PET-OMat-S (machine-learned potential) gives the neutral S vacancy (site 2 of 2) in Pb4 S2 Se1 Te1 (R3m) (biaxially strained by -2% in the (0001) plane, supercell of 32 atoms, pure-element chemical potentials) an energy of formation of 2.0 eV.
optB88-vdW gives a neutral N vacancy in Hf3CN2 (P-3m1) (24-atom cell, from the pure elements) (remark: doubtful: it includes the strain energy of another functional's geometry) an energy of formation of 4.0 eV.
r2SCAN+rVV10 predicts that neutral interstitial C in fluorite-type LuH2 (Fm-3m) (24-atom simulation cell, Lu-rich chemical potentials) (remark: doubtful: it includes the strain energy of another functional's geometry) has an energy of formation of 1.3 eV.
r2SCAN gives the neutral Si vacancy (site 3 of 4) in Pt3 Si4 Ti1 (Pm) (pure-element reservoirs, 32-atom supercell) an energy of formation of 1.8 eV.
revPBE predicts that neutral Zr on the Co site in Co2 Si2 Zr1 (I4/mmm) (pure-element reservoirs, 25-atom supercell) (remark: doubtful: it includes the strain energy of another functional's geometry) has an energy of formation of 3.4 eV.
PBEsol gives a neutral P vacancy in Ga3PAs2 (P3m1) (24-atom cell, from the pure elements) (remark: doubtful) an energy of formation of 3.0 eV.
PET-OMat-S (machine-learned potential) predicts that neutral Y on the La site in Al2 La1 O6 Y1 (R32) (pure-element reservoirs, 40-atom supercell) has an energy of formation of 0.0 eV.
PET-OMAD-S (machine-learned potential) gives the neutral Al vacancy in Al1 Pt3 (I4/mcm) (32-atom simulation cell, Pt-rich chemical potentials) (remark: doubtful) an energy of formation of 0.9 eV.